Computed values

- cubic Rh7Co in Fm-3m, neutral Co monovacancy (V_{Co}), Rh-rich case, periodic cell with 32 atoms: r²SCAN (remark: not the ground state) energy of formation 1.56 eV
- orthorhombic LaCoIr in Imma: HSE06 (remark: doubtful: the cells may be in different spin or electronic states, so their differences needn't come from the stated change) LaIr2–LaCo2 mixing energy (Fd-3m endmembers as reference) 181.2 meV/atom
- TaPd2Zn in P4/mmm, (110) surface, 4.0 Å film: r2SCAN+SOC density of states N(E) averaged over approximately EF ± 0.2 eV 0.745 states/eV per atom
- monoclinic HfH2Se2 in C2/m: r2SCAN+SOC (remark: doubtful: it includes the strain energy of another functional's geometry) ΔEf -0.92 eV per atom
- tetragonal CaCuPtGe2 in I-4m2: rev-vdW-DF2 density of states N(E) averaged over approximately EF ± 0.4 eV 0.444 states/eV per atom
- trigonal Ir2HgO6 in P-31m: PBEsol+SOC density of states N(E) averaged over approximately EF ± 0.4 eV 0.645 states/eV per atom, max. atomic spin moment ms 0.022 μB
- Ti6Al2C, (111) surface slab, ca. 14 Å thick, in the ordered crystal's own setting, outermost Al sites occupied by In: r²SCAN magnetization M 0.45 μB/atom
- tetragonal TaCu2Al in P4/mmm, neutral Al monovacancy (V_{Al}), 32-atom supercell: r²SCAN mean outward displacement of first-shell atoms from the defect site -0.067 Å, greatest distance moved by any host atom 0.076 Å
- monoclinic ScCu4Ga3O8 in P2/m: BLYP calculated largest spacing between adjacent energy levels near the Fermi level 1.251 eV, calculated E_LUMO − E_HOMO 1.251 eV
- triclinic In3ZnGa11P15 in P1: r2SCAN+D3(BJ) calculated largest spacing between adjacent energy levels near the Fermi level 1.821 eV, calculated E_LUMO − E_HOMO 0.000 eV
- CsTl2NbTe3Se in Cm: r²SCAN hole conductivity effective mass (directional harmonic mean) 0.536 m_0, CsTl2NbTe4–CsTl2NbSe4 mixing energy (I-42m endmembers as reference) -2.446 meV/atom
- monoclinic Ba3In2Bi4 in C2/m: PBEsol bulk modulus K 29 GPa